Computed values

When the indium–rhenium neutral-atom pair in isolation (lowest electronic state found, head-on collision, vs. center-of-mass energy) is calculated with scalar-relativistic ωB97M-V (remark: not checked against measurements; lacks spin-orbit coupling, which matters here), the distance of closest approach (at 1 eV) is 2.212 Å, the distance of closest approach (at 3 eV) is 2.042 Å, the distance of closest approach (at 10 eV) is 1.798 Å, the distance of closest approach (at 30 eV) is 1.539 Å and the distance of closest approach (at 100 eV) is 1.241 Å.